HSE06 on r2SCAN geometries gives a lattice B atom given an initial recoil energy in boron nitride (h-BN structure, bonded to 3 N, 192-atom cell, 0 K, r2SCAN+rVV10 lattice parameters, PKA direction [0.82 0.18 -1 0.92] in four-index notation, 69° off-bond, 0.7 Å impact parameter on the B atom 4.3 Å ahead, individual trajectory, recoil energy 35.7 eV) (remark: not checked against measurements; run without spin, though a magnetic state lies lower) an E_stored (relaxed defect configuration) of 16.90 eV.

PBEsol on r2SCAN geometries predicts that a lattice P atom given an initial recoil energy in gallium phosphide (F-43m, no. 216) (one 20.6 eV recoil event along [-0.08 -1 -0.75] in a 144-atom cell at 0 K, 4-fold coordinated by Ga, launched 33° from the vector to a bonded neighbour, initial line of flight passing 0.6 Å from the P atom 3.8 Å ahead) (remark: not checked against measurements) has an E_stored (relaxed defect configuration) of 6.25 eV.